Simulation summary

At the PET-OMAD-S (machine-learned potential) level, orthorhombic PtSi in Pnma (+2% biaxial strain in the (001) plane) shows an energy relative to the unstrained cell of 9.748 meV/atom and a mean in-plane stress, positive in tension of 5.052 GPa. At the DFT (r2SCAN) level, HfTiSe4 in Cmmm (+4.5% uniaxial strain along [100]) shows a volume of 25.1 Å³ per atom. According to SCAN, a 2D slab of GeBi$_2$Te$_4$ (remark: doubtful) has an electron affinity of 4.40 eV. According to GFN1-xTB (tight binding), Cu$_3$IBr$_2$ in P$\bar{3}$m1, no. 164 has a volume of 21.5 Å³ per atom. According to DFT (LDA), ScH2 in Fm-3m (on the lattice of LuH2) has a density of states within about 0.2 eV of the Fermi level of 0.271 states/eV per atom and a mean Fermi velocity of 5.063 10⁵ m/s. At the DFT (LDA) level, Na$_3$AgO (sodium silver oxide) in Pm$\bar{3}$m, no. 221 shows a formation energy of -0.73 eV per atom. According to DFT (LDA), NbWS3Se in P3m1 (-1% biaxial strain in the (0001) plane) has a density of states within about 0.2 eV of the Fermi level of 0.463 states/eV per atom. According to DFT (r2SCAN), RbYOS in Pmm2, no. 25 (remark: doubtful) has a hole mass (harmonic mean over directions) of 0.916 m_e.